Formula; System; Method; Remark; Activation barrier (from the adsorbed state) [eV]; Transition-state energy (relative to the separated reactants) [eV]; Reverse barrier (from the adsorbed products) [eV]; Overall barrier (largest rise from any state to a later one, desorption included) [eV]
α-cristobalite SiO₂(101) with single silanols (one OH per surface Si) at 4.9 per nm²; "reaction O-Ni(C5H5)* + H2S → O-Ni(SH)* + CpH (co-reactant's ligand exchange; following O-H* + NiCp2 → O-Ni(C5H5)* + CpH; the grafted Ni is bonded to one O of the surface), 1.63 nm² cell"; ωB97M-V//r²SCAN+rVV10; "r2SCAN+rVV10 missed its lab check on barriers; a spin crossing wasn't calculated"; 1.48; 1.14; 1.18; 1.48